Simulation summary

formula	symmetry	case	method	remark	result
BaLaAu2Zn2	P-3m1	-	BLYP	-	formation energy -0.7 eV/atom
rhombohedral PtPd₂Se₆	R3̄	-	HSE	-	calculated band gap 0.0 eV
GaAl3AsSb3	Amm2	at 1 GPa	r2SCAN+D3(BJ)	-	calculated smallest direct gap 0.233 eV
tetragonal PtNb	P4/mmm	-	HSE	-	volume 16 Å³/atom
cubic Zr₄BN₃	Pm3̄m	-	HSE	-	volume 12 Å³/atom
orthorhombic NiCo₃Rh₂Ti₂	Fmmm	-	HSE	-	volume 12 Å³/atom
tetragonal SnPt₄	I4/m	-	GGA-PBEsol	-	volume 16 Å³/atom
tetragonal BAl₂PAs₂	I4̄m2	-	GGA-PBEsol	doubtful	mean electronic relative permittivity 10.36; mean lattice thermal conductivity at 300 K 44.15 W/(m K); lattice thermal conductivity across the c axis at 300 K 51.38 W/(m K); mean lattice thermal conductivity at 300 K with a single isotope of each element 44.78 W/(m K); long-wavelength refractive index (mean over directions) 3.218
rhombohedral TiTaCN	R3m	-	r²SCAN	-	resistivity times mean free path, ρλ (in the basal plane) 7.007 10⁻¹⁶ Ω m²; resistivity times mean free path, ρλ (along c) 13.76 10⁻¹⁶ Ω m²
rhombohedral CuIrBa₂	R3m	-	r2SCAN+D3(BJ)	-	volume 34 Å³/atom
orthorhombic GaBiO₃	Pmc2₁	-	SevenNet-l3i5+D3(BJ) (machine-learned potential)	-	shear modulus (Hill average) 49.92 GPa; Young's modulus (Hill average) 128.6 GPa; Poisson's ratio (Hill average) 0.288; longitudinal speed of sound in a polycrystal 4.477 km/s; transverse speed of sound in a polycrystal 2.443 km/s; elastic Debye temperature 345.2 K
MgZn4Se3Te2	R3m	-	PBEsol+D3	doubtful: it includes the strain energy of another functional's geometry	formation energy -0.5 eV/atom
A15 GaMo₃	Pm3̄n	-	GGA-PBEsol	-	highest zone-centre vibration of the computed cell 294.3 cm⁻¹; Poisson's ratio (Hill average) 0.282; longitudinal speed of sound in a polycrystal 6.475 km/s; transverse speed of sound in a polycrystal 3.570 km/s; elastic Debye temperature 482.0 K
CdB2GeO6	R-3	-	GGA-PBEsol	-	lowest optical phonon at the zone centre (negative if imaginary) 138.2 cm⁻¹; mean electronic relative permittivity 3.737; long-wavelength refractive index (mean over directions) 1.933; birefringence (extraordinary less ordinary index) -0.136
hexagonal Cu₄PtSr	P6̄m2	-	LDA	-	density of states within about 0.2 eV of the Fermi level 0.283 states/eV per atom
orthorhombic MoVSi₂	Pmm2	-	HSE	-	density of states within about 0.2 eV of the Fermi level 0.408 states/eV per atom; mean Fermi velocity 4.933 10⁵ m/s
orthorhombic PbSnSi	Imm2	same cell size and shape as SnGeSi	GGA-PBEsol	without LO-TO splitting	highest zone-center phonon 502 cm-1
tetragonal AlAg₂Pd₂	I4/mmm	-	r²SCAN	-	resistivity at 300 K 4 μΩ cm
B2NP	Pmn21	-	PBEsol+D3(BJ)	-	volume 8 Å³/atom
cubic ZrK₃NaSe₄	P4̄3m	-	r²SCAN	-	calculated band gap 2.4 eV
rhombohedral NiIr₄	R3̄m	-	GGA-PBEsol	-	density of states within about 0.2 eV of the Fermi level 1.178 states/eV per atom; shear modulus (Hill average) 205.5 GPa; Young's modulus (Hill average) 516.2 GPa; elastic constant C11 676.3 GPa; elastic constant C12 223.6 GPa; elastic constant C13 179.8 GPa
orthorhombic GaCu₃Ba₂	Pmm2	-	MACE-MPA-0 (machine-learned potential)	-	bulk modulus 33 GPa
tetragonal Cu₂PS₄	I4̄2m	+1.2% isotropic strain within the (001) plane	MGGAC	-	density of states within about 0.2 eV of the Fermi level 0.913 states/eV per atom
tetragonal CoAuSr₂Si₂	P4̄m2	-	AM05	not the ground state	magnetic moment 0.2 μB/atom